Simulation summary

DFT-PBE run on Cd1 Cs1 Se1 Te2 Y1 (space group Cmcm, no. 63) finished: average volume per atom = 36.4 Å3/atom